First-principles data

Within r²SCAN, CuPt6Fe5 (space group Cmmm, No. 65) is found to have a mean net atomic charge of Fe from Bader analysis of 0.83 e, a mean net atomic charge of Pt from Bader analysis of -0.74 e and a mean net atomic charge of Cu from Bader analysis of 0.28 e.
Al2GaCu2Ba (space group Cmcm, No. 63) was studied in r²SCAN, where its mean net atomic charge of Ba from Bader analysis equals 1.08 e, its mean net atomic charge of Cu from Bader analysis equals -1.09 e, its mean net atomic charge of Ga from Bader analysis equals -0.58 e and its mean net atomic charge of Al from Bader analysis equals 0.84 e.
CuSc2Ge2 (space group C2/m, No. 12) was studied in r²SCAN, where its mean net atomic charge of Sc from Bader analysis equals 1.50 e, its mean net atomic charge of Cu from Bader analysis equals -0.47 e and its mean net atomic charge of Ge from Bader analysis equals -1.26 e.
Within r²SCAN, Sr2Au3Al4Sn (space group P-4m2) is found to have a mean net atomic charge of Sr from Bader analysis of 1.39 e, a mean net atomic charge of Au from Bader analysis of -2.46 e, a mean net atomic charge of Al from Bader analysis of 1.39 e and a mean net atomic charge of Sn from Bader analysis of -0.98 e.
Hf2TiNbC4 (space group P2/m) was studied in r²SCAN, where its mean net atomic charge of Hf from Bader analysis equals 2.03 e, its mean net atomic charge of Ti from Bader analysis equals 1.80 e, its mean net atomic charge of Nb from Bader analysis equals 1.93 e and its mean net atomic charge of C from Bader analysis equals -1.95 e.
MnSmCsSe3 (space group Cmcm, No. 63) was studied in r2SCAN+rVV10, where its mean net atomic charge of Cs from Bader analysis equals 0.81 e, its mean net atomic charge of Sm from Bader analysis equals 1.86 e, its mean net atomic charge of Mn from Bader analysis equals 1.03 e and its mean net atomic charge of Se from Bader analysis equals -1.23 e.
AuCuNi (space group C2/m, No. 12) was studied in r²SCAN, where its mean net atomic charge of Ni from Bader analysis equals 0.19 e, its mean net atomic charge of Cu from Bader analysis equals 0.24 e and its mean net atomic charge of Au from Bader analysis equals -0.43 e.
Within r²SCAN, ZnAu2La3 (space group Cmmm, No. 65) is found to have a mean net atomic charge of La from Bader analysis of 1.39 e, a mean net atomic charge of Au from Bader analysis of -1.60 e and a mean net atomic charge of Zn from Bader analysis of -0.98 e.
PdYBaTe3 (space group Cmcm, No. 63) was studied in r2SCAN+rVV10, where its mean net atomic charge of Ba from Bader analysis equals 1.38 e, its mean net atomic charge of Y from Bader analysis equals 1.83 e, its mean net atomic charge of Pd from Bader analysis equals -0.33 e and its mean net atomic charge of Te from Bader analysis equals -0.96 e.
Ru2Ca2Ge2C (space group C2/m, No. 12) was studied in r²SCAN, where its mean net atomic charge of Ca from Bader analysis equals 1.42 e, its mean net atomic charge of Ru from Bader analysis equals -0.39 e, its mean net atomic charge of Ge from Bader analysis equals -0.51 e and its mean net atomic charge of C from Bader analysis equals -1.02 e.
AgPt3Y4 (space group Pm, No. 6) was studied in r²SCAN, where its mean net atomic charge of Y from Bader analysis equals 1.71 e, its mean net atomic charge of Pt from Bader analysis equals -1.90 e and its mean net atomic charge of Ag from Bader analysis equals -1.14 e.
beta-NiLaSb3 was studied in r²SCAN, where its mean net atomic charge of La from Bader analysis equals 1.50 e, its mean net atomic charge of Ni from Bader analysis equals -0.25 e and its mean net atomic charge of Sb from Bader analysis equals -0.42 e.